[r2SCAN meta-GGA] La3N2S (P-3m1, trigonal), neutral nitrogen-site vacancy, 24-atom supercell, elemental reference states: formation energy = 3.82 eV
[MACE-MPA-0 (machine-learned potential)] Rh3Pt (Pm-3m, cubic), neutral rhodium-site vacancy, 32-atom simulation cell, Pt-rich chemical potentials: formation energy = 1.37 eV
[r2SCAN+rVV10] Ca5MnSe6 (C2/m), neutral Ca vacancy (site 1 of 3), 36-atom cell, from the pure elements (remark: doubtful: it includes the strain energy of another functional's geometry): formation energy = 6.24 eV
[BEEF-vdW] Mg6CdZnO8 (C2/m), neutral O vacancy (site 2 of 4), 32-atom cell, from the pure elements (remark: doubtful: it includes the strain energy of another functional's geometry): formation energy = 4.43 eV